DFT results

Crystal & Space group & System & Functional & Remark & Result \\
\hline
Cs$_{2}$HfBr$_{5}$I & No. 107 & -1% (110) biaxial strain & GGA-PBEsol & - & reciprocal of the direction-averaged inverse hole effective mass 0.797 m₀; strain energy E$_{s}$ 0.484 meV/atom; ⟨σ$_{∥}$⟩ (tension positive) -0.191 GPa \\
CsInCl$_{3}$ & No. 221 & - & LDA & - & density of states within about 0.2 eV of the Fermi energy 0.174 states/eV per atom \\
Sc$_{2}$GeTe & No. 156 & ordering with P3m1 symmetry, 38% of pairs unlike & BEEF-vdW & doubtful: it includes the strain energy of another functional's geometry & E$_{form}$ -0.89 eV per atom \\
BaSrB$_{2}$F$_{10}$ & No. 44 & - & r²SCAN & - & volume per atom 12.9 A^3/atom \\